DFT results

* NbPd6Cu (space group P4/mmm), Co substituting for Cu, 1 in 4: BEEF-vdW (remark: doubtful: it includes the strain energy of another functional's geometry) ΔE_sub 0.6 eV
* 1T-ZrTe2 (space group P-3m1), Pt substituting for Zr, 1 in 9: r²SCAN+rVV10 (remark: doubtful: it includes the strain energy of another functional's geometry) ΔE_sub 3.0 eV
* In2Ga3As3Sb2 (space group Cm), Te at the As position (site 1 of 3), site fraction 1/9: PET-OMat-S+D3(BJ) (machine-learned potential) ΔE_sub 0.1 eV
* sodium gold antimonide (Na2AuSb) (space group Cmcm), As at the Sb position, site fraction 1/8: DFT-PBEsol ΔE_sub -0.1 eV